Calculated properties

At the HSE06 level, La1 Mn1 O6 Sb1 Sr1 (Pc) shows a max abs(m) in Mn atomic spheres of 4.22 Bohr magnetons. At the r2SCAN level, Ag1 Ba1 O8 S2 (P-1) shows a C44 of 24.7 GPa, a C55 of 31.5 GPa, a C66 of 27.0 GPa, a C14 of -13.4 GPa, a C15 of 2.9 GPa and a C16 of 2.3 GPa. According to r2SCAN+rVV10, Cu1 Ge1 Sc1 Te3 (Cmcm) has a Cu 3d partial density of states at the Fermi level per eV per Cu atom of 0.078, a Sc 3d partial density of states at the Fermi level per eV per Sc atom of 0.062, a Ge 4s partial density of states at the Fermi level per eV per Ge atom of 0.010, a Ge 4p partial density of states at the Fermi level per eV per Ge atom of 0.15, a Te 5s partial density of states at the Fermi level per eV per Te atom of 0.001 and a Te 5p partial density of states at the Fermi level per eV per Te atom of 0.13. According to r2SCAN with spin–orbit coupling, Fe5 Mn5 Si6 (Amm2) has a spin magnetization of 1.44 T. According to r2SCAN, Co1 Y1 Zn1 (C2/m) has a C46 of 11.7 GPa. At the r2SCAN level, Au1 Bi2 Pd9 (P4/mmm) shows a real part of the dielectric constant at a wavelength of 633 nm of -7.8 and an imaginary permittivity ε″ at 633 nm of 29. According to r2SCAN, Ba1 Ge2 Rh1 Ru1 (I-4m2) has a nearest-neighbour bond length d(Rh–Ge) of 2.43 Å, a nearest-neighbour bond length d(Ru–Ge) of 2.43 Å and a nearest-neighbour bond length d(Ba–Ge) of 3.49 Å. At the r2SCAN level, As1 Pd8 Sb2 (C2/m) shows a shear modulus of 27.3 GPa, a Young modulus of 77.1 GPa, a negative ratio of transverse to axial strain of 0.41, a mass density of 10.7 g/cm^3, a modulus of hydrostatic compression of 145 GPa and a universal anisotropy index A^U of 1.9. At the r2SCAN level, Al2 Ga5 Zn2 (P-1) (remark: metallic, and in good metals electrons carry most of the heat) shows a Pugh ratio (K/G) of 5.57, a longitudinal wave velocity of 3.74 km s⁻¹, a S-wave velocity VS of 1.42 km s⁻¹, a Debye velocity of 1.61 km s⁻¹, a characteristic Debye temperature Θ of 185 K and a glass limit of κ_lat of 0.54 W/(m K). At the r2SCAN level, Tl2U3O8(IO3)4 (P-1) shows a C44 of 15.7 GPa, a C55 of 18.4 GPa, a C66 of 14.2 GPa, a C14 of -3.1 GPa, a C15 of -5.5 GPa and a C16 of 5.8 GPa. At the r2SCAN level, hcp metallic lead shows a C11 of 60.7 GPa, a C12 of 40.6 GPa, a C13 of 32.1 GPa, a C33 of 68.4 GPa and a C44 of 8.1 GPa. According to r2SCAN, Ir5 Pt1 Rh4 (C2/m) has an avg. Bader charge (Rh) of 0.11 e, an avg. Bader charge (Ir) of -0.04 e and an avg. Bader charge (Pt) of -0.23 e. At the HSE06 level, Cu1 Li2 N1 (Pnma) shows a theoretical band gap of 0.8 eV. According to r2SCAN, Au1 La2 Ni1 Zn1 (P21/m) has a 5d orbital population per Au atom (occupied states) of 9.6, an occupied Au 5d band center relative to the Fermi level of -4.93 eV, a 3d orbital population per Zn atom (occupied states) of 10 and an occupied Zn 3d band center relative to the Fermi level of -7.34 eV. At the r2SCAN+U shifted to the HSE06 gap level, Ca2 Dy1 O6 U1 (R3) (remark: 4f levels left out) shows a direct absorption onset at α = 1 μm⁻¹ of 4.28 eV, a theoretical absorption edge offset above Eg of 0.23 eV, a direct absorption onset at α = 10 μm⁻¹ of 5.70 eV, an optical absorption coefficient for vertical transitions at a wavelength of 589 nm of 0.00 per μm and an ideal PCE at 0.5 μm absorber thickness (direct transitions only) of 0.0 %. At the HSE06 level, C12H14O2 (P-1) shows a theoretical band gap of 3.2 eV.